According to HSE, Sn_W point defect in suspended monolayer 2H-WS2 (remark: such sites, shapes and spins missed their lab check) has a distance from the Sn atom to its nearest neighbour, S (charge +1) of 2.52 Å, a Bader charge of the Sn atom (charge +1) of 1.64 e, a distance from the Sn atom to its nearest neighbour, S (charge 0) of 2.50 Å, a Bader charge of the Sn atom (charge 0) of 1.66 e, a net spin moment (charge -1) of 1 μB and a distance from the Sn atom to its nearest neighbour, S (charge -1) of 2.47 Å.

According to r²SCAN, vacancy-compensated La-doped Pca2₁ ZrO2, La on 6.25% of cation sites and vacancies on 1.56% of O sites (stress-free, one Zr30La2O63 SQS, monodomain, 1 = long axis, 3 = polarization direction with fluorite as the nonpolar reference) (remark: not checked against measurements) has an elastic constant C11 of 318 GPa, an elastic constant C22 of 351 GPa, an elastic constant C33 of 355 GPa, an elastic constant C23 of 120 GPa, an elastic constant C13 of 98 GPa and an elastic constant C12 of 123 GPa.

At the TASK on r2SCAN geometries level, nitrogen-doped Si3Ge (P-4m2) with [N_Si] = 1.5×10²¹ cm⁻³ (4.17% of that sublattice) (ordered alloy, periodic array of neutral dopants, site beside 4 Si, at the undoped r2SCAN lattice, site symmetry m, no spin-orbit coupling) (remark: not checked against measurements; another form is close in energy, and other methods may prefer it; one dopant per cell can't show mixed charge states) shows a number of free carriers per dopant in the host's bands of 0.00.

At the B2GP-PLYP-D3(BJ)//ωB97X-D3(BJ) level, the WBr5⁺ + Br + 2e⁻ channel in electron ionization of gaseous WBr6 (remark: not checked against measurements) shows a thermochemical threshold energy at 0 K of 9.68 eV.

At the ωB97M-V//ωB97X-D3(BJ) level, gaseous SiMe(NiPr2) (name: (diisopropylamido)(methyl)silicon) (remark: not checked against measurements; the ion is at best metastable) shows an adiabatic electron affinity of -0.25 eV.

At the PBE0-D3(BJ)//ωB97X-D3(BJ) level, gaseous SnCl2(OH) (name: dichloro(hydroxo)tin) (remark: not checked against measurements) shows a vertical ionization energy of 9.43 eV, an adiabatic ionization energy of 8.51 eV, a vertical electron affinity of 2.88 eV, an adiabatic electron affinity of 3.70 eV and an anion vertical detachment energy of 4.28 eV.

At the rev-vdW-DF2 level, gaseous MnC5O5 in the saturated vapor over solid Mn2(CO)10 (molecular crystal, space group C2/c, Z = 2 in the primitive cell) (remark: this method missed its lab check on differences between like compounds; melting and decomposition are ignored; this method overstates metal-organics' vapor pressures, on average over tenfold; this functional's sublimation energies depend on the pseudopotentials) shows a mole fraction (at the temperature where the vapor pressure is 1 Torr) of 5.7e-09.

At the optB88-vdW//r2SCAN+rVV10 level, 1-hexyne adsorbed on amorphous Al2O3 with 7.2 OH per nm² (1.11 nm² cell) (remark: not checked against measurements; includes a surface proton's move; one patch of a glass that a learned potential made; the slab has a lower form) shows a molecular adsorption energy (negative if bound) of -0.98 eV.

According to rev-vdW-DF2, the band of the antisymmetric C-H stretch of CH3 bonded to N (the higher in wavenumber of 2 such; 7 modes per cell) at the reacting site after the step Hf(NMe2)4 → Hf(NMe2)3* + NMe2* on bare (0001)-oriented Ru (supercell cross-section 1.0 nm²) (remark: not checked against measurements; the product may have lower forms) has an infrared intensity (per cell, field normal to the surface) of 31 km/mol.

According to ωB97M-V/SMD//B3LYP-D4 with no outer waters, aqueous [WO2(C6H5O)(OH)(H2O)2] (distorted octahedral, singlet, ligand bound by 1 phenolic O; ligand, in any protonation state: phenolate) has a HOMO energy of -8.694 eV, a LUMO energy (may be a diffuse state) of 0.689 eV, a continuum solvation energy of -170.8 kJ/mol and a dipole moment of 15.31 D.

At the ωB97M-V//ωB97X-D3(BJ) level, the gas-phase dissociative electron attachment e⁻ + SiF2Cl2 → SiFCl2 + F⁻ (remark: not checked against measurements) shows a thermochemical threshold energy at 0 K of 3.44 eV.

According to r2SCAN-D4//ωB97X-D3(BJ), the gas-phase ion-pair formation e⁻ + SiHEt2 → SiEt2⁺ + H⁻ + e⁻ (remark: not checked against measurements) has a thermochemical threshold energy at 0 K of 9.58 eV.